DFT results

C12H16Br2CuN4O2 (space group P-1); r²SCAN+rVV10 shifted to the HSE06 gap; refractive index at long wavelengths 1.78; electronic permittivity 3.18; refractive index at 589 nm 1.84; birefringence at long wavelengths 0.222; birefringence at 589 nm 0.232; onset of direct absorption at 1 per μm 2.78 eV
Cr2AsN (space group Pmmn); r2SCAN; nearest neighbours (Cr–N) 2.05 Å; nearest neighbours (Cr–As) 2.51 Å
Sc5PtAu2 (space group Pbam); r2SCAN; theoretical band gap 0.00 eV
Mg2TlIn (space group R-3m); r2SCAN; formation energy -0.07 eV per atom
PdPtAgAu (space group R3m); r2SCAN; electrons per atom (filled shells, Au 5d) 9.7; band centre from the Fermi level (filled shells, Au 5d) -4.26 eV
Ta2C (space group P-31m); r2SCAN; colour CIELAB (L*) 76; colour CIELAB (a*) -2; colour CIELAB (b*) 0.00; colour CIELAB (C*) 2
La8Ge5Si (space group I-4); r2SCAN; states at the Fermi level 0.020 per eV per atom
La3O2F5 (space group Pnma); r2SCAN; mean Bader charge (La) 2.27 e; mean Bader charge (O) -1.35 e; mean Bader charge (F) -0.82 e
Au2SnTe3 (space group P-3m1); r²SCAN+rVV10; electrons per atom (filled shells, Au 5d) 9.6; band centre from the Fermi level (filled shells, Au 5d) -4.92 eV; electrons per atom (filled shells, Sn 5s) 1.8; band centre from the Fermi level (filled shells, Sn 5s) -6.83 eV; electrons per atom (filled shells, Sn 5p) 2.3; band centre from the Fermi level (filled shells, Sn 5p) -3.48 eV
BaAg3Si2 (space group C2/m); r2SCAN; wavelength (dip in reflectance) 410 nm; reflectance (dip in reflectance) 39 %
Sr2MnZn3Ge4 (space group P-4m2); r2SCAN; largest spin moment within a sphere 4.01 μB
Fr3UF7 (space group Cm); HSE06; sizes of the largest moments within atomic spheres (U) 1.67 μB